GaMg2 (space group Pnma) was studied in DFT-LDA (remark: doubtful: it includes the strain energy of another functional's geometry), where its structural energy difference relative to the P-62c form equals 5.22 meV atom⁻¹.